{"formula": "SiO₂ (amorphous, surface OH: 4.1 nm⁻²)", "case": "band of the antisymmetric C-H stretch of CH2 bonded to C and N (the lower in wavenumber of 2 such; one mode per cell) at the reacting site before the step (O)2Hf(NEtMe)2* + H2O → (O)2Hf(NEtMe)(OH)* + HNEtMe (earlier: Hf(NEtMe)4 binds at O-H and loses NEtMe as HNEtMe, then the grafted group loses NEtMe as HNEtMe to another O-H), A_cell = 1.5 nm²", "xc": "r2SCAN+rVV10", "remark": "one small patch, and a learned potential made the glass", "mean length of the stretching bonds [Å]": 1.103, "Cartesian force constant between the bond's two atoms (along the bond) [eV/Å²]": 26.8}